Calculated properties

## TaZr3C2N2 (11-20) [R-3m, No. 166], 8.0 Å thick
HSE06 results
calculated energy gap: 0.00 eV

## AuGa [P63/mmc]
r2SCAN results
a: 3.871 angstrom
unit-cell edge length c: 5.763 angstrom
ρ: 11.85 g/cm³
average nearest-neighbor distance ⟨d_NN⟩: 2.659 angstrom
smallest interatomic separation: 2.659 angstrom

## Bi2SSe2 [R3m], sheet, 1 layer
HSE06+D3 results
remark: doubtful
conduction band minimum below the vacuum level: 5.18 eV

## AlCo2U2 (100) [P4/mbm, No. 127], 10.5 Å thick
LDA results
electron work function: 3.30 eV

## ε-cobalt monosilicide, Ni_Si defect, substitution level 1/16
r2SCAN+rVV10 results
substitution energy: 1.59 eV

## Ba2NbO4 [I4/mmm], (001) surface, 19.8 Å film
PBEsol+DMFT results
largest paramagnetic-state d-shell local moment at long times: 0.388 μB
largest equal-time local magnetic moment of any d shell: 1.475 μB
m*/m_band: 1.312

## Mn2TiS6 [C2/m, No. 12], nanosheet, 1-layer slab
r2SCAN+rVV10 results
ΔE_f: -1.05 eV/atom

## Pb4Sn4Se2TeS5 [Pm]
PBEsol results
ΔE_f: -0.46 eV/atom

## Al3CuTi2 [P3m1, No. 156]
r2SCAN results
a: 2.836 angstrom
unit-cell edge length c: 13.28 angstrom

## CuZnPt7 [P312, No. 149]
MS2 results
remark: doubtful: it includes the strain energy of another functional's geometry
formation energy referenced to the P-31m phases of Pt7Cu2 and Pt7Zn2: -13.49 meV per atom

## MoNb2ZrN4 (11-20) [P3m1, No. 156], 4.5 Å thick
r2SCAN results
mean density of states in a window of roughly ±0.2 eV centred on E_F: 0.600 states/eV per atom

## AlPd, slab cut parallel to the (110) plane, ~10 Å thick, outermost Al replaced by In
r2SCAN results
electron work function: 4.51 eV